Calculated properties

* CoBaF₆ (R-3m): MACE-MPA-0 (machine-learned potential) (remark: without LO-TO splitting) highest-frequency Γ mode without LO–TO splitting 482 1/cm
* AlLa₅Mg₄ (P4/mmm): GGA-PBEsol (remark: without LO-TO splitting) highest-frequency Γ mode without LO–TO splitting 206 1/cm
* WRh3 (Pm-3m): GGA-PBEsol (remark: without LO-TO splitting) highest-frequency Γ mode without LO–TO splitting 220 1/cm
* Ir2Co4Pt (Imm2): GGA-PBEsol (remark: without LO-TO splitting) highest-frequency Γ mode without LO–TO splitting 247 1/cm
* Cd5S3SeTe (Imm2): Stillinger-Weber (force field) (remark: without LO-TO splitting) highest-frequency Γ mode without LO–TO splitting 374 1/cm
* PdCo₅Fe (R3m): GGA-PBEsol (remark: without LO-TO splitting) highest-frequency Γ mode without LO–TO splitting 294 1/cm
* FeNb₈ (Fmmm): MACE-MPA-0 (machine-learned potential) (remark: without LO-TO splitting) highest-frequency Γ mode without LO–TO splitting 207 1/cm
* LaYSbO2 (I4mm): GGA-PBEsol (remark: without LO-TO splitting) highest-frequency Γ mode without LO–TO splitting 492 1/cm
* GaAg₃Pd₄ (I4/mmm): GGA-PBEsol (remark: without LO-TO splitting) highest-frequency Γ mode without LO–TO splitting 219 1/cm
* La8PdSn2 (C2/m): PET-OMat-S (machine-learned potential) (remark: without LO-TO splitting) highest-frequency Γ mode without LO–TO splitting 125 1/cm
* Pb3SnS2Se2 (P4/mmm): PET-OMat-S (machine-learned potential) (remark: without LO-TO splitting) highest-frequency Γ mode without LO–TO splitting 178 1/cm
* CdAg₂GeSe₂Te₂ (Fmm2): MACE-MPA-0+D3(BJ) (machine-learned potential) (remark: without LO-TO splitting) highest-frequency Γ mode without LO–TO splitting 222 1/cm
* Ru₂MoNb₃ (P4/mmm): GGA-PBEsol (remark: without LO-TO splitting) highest-frequency Γ mode without LO–TO splitting 247 1/cm
* Zn₈Ag₂Ir (Immm): GGA-PBEsol (remark: without LO-TO splitting) highest-frequency Γ mode without LO–TO splitting 214 1/cm
* Ni₂Pt₃Co (Cmmm): EAM (force field) (remark: without LO-TO splitting) highest-frequency Γ mode without LO–TO splitting 245 1/cm
* Ni₃Ru₅ (P3m1): GGA-PBEsol (remark: without LO-TO splitting) highest-frequency Γ mode without LO–TO splitting 289 1/cm
* TaS2H (R3m): MACE-MPA-0+D3(BJ) (machine-learned potential) (remark: without LO-TO splitting) highest-frequency Γ mode without LO–TO splitting 1460 1/cm
* MoHfN₂ (Pnma): PET-OMat-S (machine-learned potential) (remark: without LO-TO splitting) highest-frequency Γ mode without LO–TO splitting 683 1/cm
* Ga₄MgSr (P-6m2): PET-OMat-S (machine-learned potential) (remark: without LO-TO splitting) highest-frequency Γ mode without LO–TO splitting 190 1/cm
* RhSrBaGe (R3m): PET-MAD-S 1.6 (machine-learned potential) (remark: without LO-TO splitting) highest-frequency Γ mode without LO–TO splitting 201 1/cm
* AuBaSbSe₃ (P2₁/m): GGA-PBEsol (remark: without LO-TO splitting) highest-frequency Γ mode without LO–TO splitting 197 1/cm
* La2PtGa (P21/m): GGA-PBEsol (remark: without LO-TO splitting) highest-frequency Γ mode without LO–TO splitting 159 1/cm
* SnCu₂P₂ (P-3m1): SevenNet-0 (machine-learned potential) (remark: without LO-TO splitting) highest-frequency Γ mode without LO–TO splitting 306 1/cm
* Sn₅NiY₃ (P-62m): MACE-MPA-0 (machine-learned potential) (remark: without LO-TO splitting) highest-frequency Γ mode without LO–TO splitting 162 1/cm